First-principles data

| Compound | Symmetry | System | Method | Remark | Result |
|---|---|---|---|---|---|
| CsCl-type YCu | - | r2SCAN-relaxed structure | r²SCAN + Boltzmann transport with a constant mean free path | not checked against measurements | orbital MR (B ⊥ I, Bλ = 100 T nm, three-axis average) 0.33 %; orbital MR (B ⊥ I, Bλ = 1000 T nm, three-axis average) 16 %; orbital contribution to the longitudinal magnetoresistance at Bλ = 100 T nm, averaged over x, y and z 0.062 %; orbital contribution to the longitudinal magnetoresistance at Bλ = 1000 T nm, averaged over x, y and z 1.6 % |
| electron-impact dissociative attachment of VOCl3 gas forming VCl3 and O⁻ | - | - | PBE0-D3(BJ)//ωB97X-D3(BJ) | not checked against measurements | thermochemical onset at 0 K 3.85 eV |
| bare m-HfO2(-111) surface | - | O atom (bonded to C, and to Hf of the surface) of intact adsorbed HCOOH, 0.76 nm⁻² coverage | HSE06 ΔSCF on r²SCAN+rVV10 geometries | not checked against measurements; at best metastable, as a reacted form is lower | O 1s XPS chemical shift referenced to the O atom bonded to C in the free HCOOH molecule -2.55 eV |
| polar o-HfO2 co-doped with cation-site Y (12.5%) and anion-site F (6.25%) | - | unstressed, one Hf28Y4O60F4 special quasi-random structure, single-domain, long axis labelled 1, positive 3 along the polarization relative to the fluorite parent phase | r2SCAN | not checked against measurements | 33 component of the piezoelectric strain tensor d -1.4 pm/V; 31 component of the piezoelectric strain tensor d -2.4 pm/V; 32 component of the piezoelectric strain tensor d -1.6 pm/V; 15 component of the piezoelectric strain tensor d -2.2 pm/V; 24 component of the piezoelectric strain tensor d 6.9 pm/V; effective piezoelectric coefficient d33,f of a clamped film along c -2.66 pm/V |
| RuSi | Pm-3m | O hopping between interstitial positions, P_O2 = 1 bar, hypothetical dilute solution with compound formation suppressed | PBEsol + harmonic transition-state theory on rescaled r²SCAN geometries and vibrations | not checked against measurements; reaching this path from the most stable site may cost more | log10 P (permeability in atoms/m/s, T = 100 °C) -10.3; log10 P (permeability in atoms/m/s, T = 400 °C) 2.3; log10 P (permeability in atoms/m/s, T = 800 °C) 8.2 |
| alpha-Al2O3 | - | V_Al-C_Al pair, charge +2, spin 2, about C1 symmetry, nucleus: O with 3 Al at 1.87 to 1.94 Å, 5.07 Å from the atom with the most spin, mean of 2 alike | r²SCAN on HSE06 geometries | the ground state is unsure | eQV_zz/h at the ¹⁷O nucleus -11.2 MHz; integrated spin magnetization in the atom's Voronoi volume 0.686 electrons |
| (101) surface of α-cristobalite SiO2 with a single-silanol density of 4.9 nm⁻² | - | surface O atom (bonded to Si, and to Si of the adsorbate; 0.3 Å below the adsorbate-free surface's top heavy atom) beside the adsorbed product of the step O-H* + SiH2(NHtBu)2 → O-SiH2(NHtBu)* + tBuNH2, 0.61 nm⁻² coverage | HSE06 ΔSCF on r²SCAN+rVV10 geometries | its lab check passed, but had no case like this; the product may have lower forms | O 1s binding energy (referenced to the vacuum level of the adsorbate-free surface, calibrated to one measured line) 537.85 eV; O 1s binding energy shift relative to the substrate peak -0.10 eV |
| amorphous InGaZnO4 (cooled at 270 K/ps) | - | O atom (bonded to 1 In, 2 Ga and 1 Zn at 1.91 to 2.20 Å), defect-free, quenched sample 1 | HSE06 on r²SCAN geometries | such values missed their lab check; a learned potential made the glass | ¹⁷O quadrupole coupling constant (C_Q) 0.95 MHz |
| O-deficient site (V_O) with added H close to the a-HfO2/a-InGaZnO4 interface | - | 1.1 angstroms inside the HfO2 (amorphous) from interface 1 | r2SCAN | one site in one model; a nearby site is lower; a lower state of another sort isn't counted; a lower structure may be missing; the passivant doesn't stay bonded at the defect; includes a wider rearrangement of the stack; not checked against measurements | passivation energy with respect to molecular H2 for E_F at midgap of amorphous InGaZnO4 (exothermic < 0) -3.67 eV |
| gas-phase ion-pair formation e⁻ + GeCl3(NEt2) → GeCl3⁻ + NEt2⁺ (rearranged) + e⁻ | - | - | PBE0-D3(BJ)//ωB97X-D3(BJ) | not checked against measurements | thermochemical onset at 0 K 4.31 eV |
| Hf-substituted β-Ga2O3 (C2/m, Hf on Ga sites, Hf/(Hf+Ga) = 8.33 at.%, 3.2×10²¹ cm⁻³) | - | neutral dopant in a periodic supercell, site coordinated by 6 O, undoped r2SCAN lattice parameters, without SOC | r2SCAN | not checked against measurements | E_F − E_CBM 1.759 eV |
| clean (110) surface of molybdenum | - | Cl atom (bonded to 3 Mo of the surface; one of 4 alike) of reacted MoCl5 (split into ClMo (on Mo) and 4 × Cl (on Mo)), 0.89 nm⁻² coverage | r²SCAN ΔSCF on r²SCAN+rVV10 geometries | its lab check passed, but had no case like this; other products may be lower | Fermi-referenced Cl 2p3/2 XPS binding energy calibrated to a single measured peak 199.36 eV |
| Sn substituting for one Ti atom at a depth of 4.7 Å in Si-terminated C54 TiSi2(111) | - | shortest axis a, longest axis c | BEEF-vdW on rescaled rev-vdW-DF2 geometries | the same calculation in rev-vdW-DF2 missed its lab check on pure metals; the clean surface is partly reconstructed | E_sub (Sn replacing Ti, solid α-Sn and solid Ti references) 4.74 eV |
| TiN | Fm-3m | free-standing (111) slab, 3.06 nm thick,, atomic layers: 25, termination: Ti on both faces | PBEsol on rescaled r²SCAN geometries | - | density of states at the Fermi level 0.423 states/(eV atom) |
| diamond cubic Si | Fd-3m | Al on Si's site next to interstitial O, in its lowest form at each charge | r2SCAN | - | relaxation volume in charge state -1 with the Fermi level at the valence band maximum 16.1 Å^3; V_rel (q = -1, E_F = CBM) 18.9 Å^3; minimum dE_f/dε over defect orientations for biaxial tensile strain in the (001) plane, q = -1, E_F at the VBM -124 meV/%; max. slope of formation energy vs. (001) biaxial tensile strain across orientational variants of the defect, q = -1, E_F = VBM -122 meV/%; rate of change of the formation energy with uniaxial-stress tensile strain along [110], q = -1, Fermi energy at the valence band edge, lowest value over orientations -102 meV/%; max. dE_f/dε over orientations (uniaxial stress ∥ [110], tensile ε > 0, q = -1, E_F = E_VBM) -13 meV/% |
| loss of one I atom from adsorbed SiCl2I2 to the surface, forming SiCl2I* and I*, on Si-terminated WSi2(112) in the tetragonal phase | - | - | harmonic transition-state theory on optB88-vdW//rev-vdW-DF2 | the same calculation in rev-vdW-DF2 missed its lab check on barriers | log10(k_rev/s⁻¹) at 300 °C, per site at unit coverages 6.3; log10 of the reactive sticking coefficient at 300 °C 0.0 |
| reaction PbOCl2(g) + e⁻ → PbCl2⁺(g) + O⁻(g) + e⁻ | - | - | r²SCAN-D4//ωB97X-D3(BJ) | not checked against measurements | thermochemical onset at 0 K 9.41 eV |
| reaction SbO2(g) + e⁻ → SbO⁺(g) + O⁻(g) + e⁻ | - | - | PBE0-D3(BJ)//ωB97X-D3(BJ) | not checked against measurements | thermochemical onset at 0 K 9.87 eV |
| fluorinated bixbyite In2O3(111), with 3.4 F per nm² | - | top In atom (originally bonded to 3 O and 3 F) carrying 2 acac (the surface has 2 F fewer), 1.78 nm² cell | r²SCAN+rVV10 | a state may be metastable | atoms-in-molecules (AIM) Bader charge of In 1.98 e; Q_Bader(ligands, total) -1.38 e; In atom outward displacement 0.07 angstrom; minimum bond length of the In atom to the surface 2.08 angstrom; no. of In-surface bonds left 4 |
| beta-Si3N4 | - | V_N-Si_N pair, charge -1, spin 1/2, on the N site with 3 Si at a mean 1.74 Å and the N site with 3 Si at a mean 1.74 Å, about C1 symmetry, nucleus: N with 3 Si at 1.71 to 1.76 Å, 1.76 Å from the atom with the most spin | HSE06 | this charge is never the stable one | l = 1 component of the spin population in the atom's PAW sphere 0.011 electrons |
| reaction CHFClI(g) + e⁻ → CHFCl⁺(g) + I⁻(g) + e⁻ | - | - | B2GP-PLYP-D3(BJ)//ωB97X-D3(BJ) | not checked against measurements | thermochemical onset at 0 K 7.50 eV |
| isolated neutral Cd–I diatomic system | - | lowest electronic state found, relative to the separated-atom limit | scalar-relativistic r²SCAN | not checked against measurements | interaction potential at an internuclear distance of 0.8 Å 721.8 eV; interaction potential at an internuclear distance of 0.9 Å 461.7 eV; interaction potential at an internuclear distance of 1 Å 293.0 eV; interaction potential at an internuclear distance of 1.1 Å 186.5 eV; interaction potential at an internuclear distance of 1.2 Å 120.0 eV; interaction potential at an internuclear distance of 1.3 Å 78.11 eV |
| amorphous 3:1:2 indium-gallium-zinc oxide | - | O atom (neighbours Ga at 1.82 Å (which has 4 O), Ga at 1.85 Å (4 O), In at 2.17 Å (5 O)), non-defective cell, melt-quench realization 5 | r²SCAN ΔSCF | not checked against measurements; a learned potential made the glass | O 1s core-level shift (CLS) from the mean O binding energy in the pristine film 0.86 eV |
| electron-impact dissociative attachment of NbH3 gas forming NbH2 and H⁻ | - | - | B2GP-PLYP-D3(BJ)//ωB97X-D3(BJ) | not checked against measurements; a structure keeps a stray imaginary mode | thermochemical onset at 0 K 2.16 eV |
| clean (-111) surface of monoclinic ZrO2 | - | ordered monolayer of the phosphonic acid C8H19O3P (R-PO(OH)2 → RPO3H* + H*, R = octyl, H* on a surface anion) | optB88-vdW on rev-vdW-DF2 geometries | not checked against measurements; a small difference, which magnifies errors; at one density or more, a proton has passed between the heads, so the equation gives their average form; at one density or more, protons moved, so the layer isn't quite the equation's product | ΔE_rxn per additional molecule for a coverage change from 2.25 to 4.51 nm⁻² (exothermic if negative) -2.7 eV |
| orthorhombic GeSe | - | Ta_Ge defect | DD-RSH-CAM | spin-orbit coupling matters here, and is left out; less sure for a partly filled d or f shell; a charge may not be stable | ε(2-/-) − E_v 1.29 eV; E_c − ε(2-/-) 0.00 eV |
| bare ruthenium(0001) | - | reaction [CH3S]* + HfCp(NMe2)3 → NMe2* + [CH3S]Hf(C5H5)(NMe2)2 (HfCp(NMe2)3 = (cyclopentadienyl)tris(dimethylamido)hafnium) at a full inhibitor layer of methanethiol (bound by MeSH → CH3S* + ½ H2; 6.3 per nm²), less one molecule per cell,, 1.57 nm² surface unit cell, gas-phase pressure of 10 Pa | transition-state theory on r²SCAN+rVV10 | not checked against measurements; an unconfirmed saddle; with estimated vibrations | base-10 logarithm of the Arrhenius A factor for reaction from the adsorbed precursor state in s⁻¹ at 250 °C 8.4; log10 k_fwd (k_fwd in s⁻¹, adsorbed reactant) at 250 °C -10.9 |
| zinc-blende AlAs | F-43m | interstitial Cu, charge +1, no free-carrier scattering, 1e20 defects/cm³ | HSE06 (partly with r²SCAN force constants) + T-matrix and Boltzmann transport | the same calculation in r2SCAN missed its lab check on dopants that give free carriers; the defect's scattering is probably a little low | lattice thermal conductivity reduction at 300 K 66 %; increase in thermal resistivity at 300 K 19 m K/kW |
| the Σ13 (431)[-111] symmetric tilt grain boundary in fluorite NiSi2 | - | - | r2SCAN | - | shortest Ni–Ni interatomic distance 2.72 angstrom; closest Ni-Si approach 2.20 angstrom; shortest Si–Si interatomic distance 2.30 angstrom |
| isolated neutral Ca–As diatomic system | - | lowest electronic state found, relative to the separated-atom limit | scalar-relativistic Hartree-Fock | not checked against measurements | interaction potential at an internuclear distance of 1.1 Å 79.92 eV; interaction potential at an internuclear distance of 1.2 Å 53.54 eV; interaction potential at an internuclear distance of 1.3 Å 36.42 eV; interaction potential at an internuclear distance of 1.4 Å 25.31 eV; interaction potential at an internuclear distance of 1.5 Å 18.00 eV; interaction potential at an internuclear distance of 1.6 Å 13.05 eV |
| the reaction Ir(C2H4)2(acac)* + O* → Ir(CH3C(O)CC(CH3)O)(C2H4)2* + OH* on Ir(211) | - | acac: acetylacetonate | optB88-vdW//rev-vdW-DF2 | the same calculation in rev-vdW-DF2 missed its lab check | E_a relative to separately adsorbed reactants 1.59 eV |
| W native oxide, modeled as a-WO3 with 4.1 OH/nm² | - | bis(ethylcyclopentadienyl)ruthenium adsorbed, 1.46 nm² periodic slab model | transition-state theory on r²SCAN+rVV10 | not checked against measurements; one patch of a glass that a learned potential made | k_B T² d ln k_des/dT for molecular desorption at 250 °C 1.04 eV; log10 of the pre-exponential for desorption of the adsorbed molecule without reaction, in s⁻¹, at 250 °C 17.8; decadic logarithm of the molecular desorption rate constant in s⁻¹ at 150 °C 5.5; decadic logarithm of the molecular desorption rate constant in s⁻¹ at 250 °C 7.8; decadic logarithm of the molecular desorption rate constant in s⁻¹ at 350 °C 9.4; decadic logarithm of the molecular desorption rate constant in s⁻¹ at 450 °C 10.6 |